DFT results

Within r²SCAN, rhombohedral ordered GaP₀.₅Sb₀.₅ (R3m) (-1% (0001) biaxial strain) is found to have a strain normal to the (0001) plane of 0.428 %.
InGaS3 (R3c) (-0.8% biaxial strain in the (0001) plane) was studied in GGA-PBE, where its strain normal to the (0001) plane equals 0.583 %.
Li2CoMn3O8 (R3m) (-1% biaxial strain in the (0001) plane) was studied in GGA-PBEsol, where its strain normal to the (0001) plane equals 0.808 %.
wurtzite GaN (+3% (0001) biaxial strain) was studied in GGA-PBE, where its strain normal to the (0001) plane equals -1.296 %.
LiNbO3-type NiTiO₃ (-2% (0001) biaxial strain) was studied in r²SCAN, where its strain normal to the (0001) plane equals 1.926 %.
hexagonal LiO (P6₃/mmc) (-0.75% (0001) biaxial strain) was studied in GGA-PBEsol, where its strain normal to the (0001) plane equals 0.134 %.
Within rev-vdW-DF2, SnWTe4 (P-6m2) (+3% biaxial strain in the (0001) plane) is found to have a strain normal to the (0001) plane of -1.255 %.
hexagonal LaPt₅ (P6/mmm) (+3% (0001) biaxial strain) was studied in GGA-PBEsol, where its strain normal to the (0001) plane equals -2.052 %.
Within r²SCAN, rhombohedral Sc₂YInO₆ (R3) (+1% (0001) biaxial strain) is found to have a strain normal to the (0001) plane of -0.974 %.
Within GGA-PBEsol, Pb3Ge3WO12 (R3) (-1% biaxial strain in the (0001) plane) is found to have a strain normal to the (0001) plane of 0.812 %.
rhombohedral ordered In₀.₅Al₀.₅N (R3̄m) (-0.5% (0001) biaxial strain) was studied in GGA-PBEsol, where its strain normal to the (0001) plane equals 0.202 %.
trigonal Te (P3121) (+1.6% biaxial strain in the (0001) plane) was studied in PBE+D3(BJ), where its strain normal to the (0001) plane equals -1.222 %.
rhombohedral GaAlO₃ (R3̄) (+1.5% (0001) biaxial strain) was studied in GGA-PBE, where its strain normal to the (0001) plane equals -0.856 %.
Within GGA-PBE, trigonal GaAl₅PAs₅ (P3m1) (-0.75% (0001) biaxial strain) is found to have a strain normal to the (0001) plane of 0.550 %.
trigonal Mo₃ReS₄Se₄ (P3m1) (-0.75% (0001) biaxial strain) was studied in PBE+D3(BJ), where its strain normal to the (0001) plane equals 0.294 %.
Within GGA-PBE, rhombohedral ordered AlAs₀.₅Sb₀.₅ (R3m) (+0.8% (0001) biaxial strain) is found to have a strain normal to the (0001) plane of -0.393 %.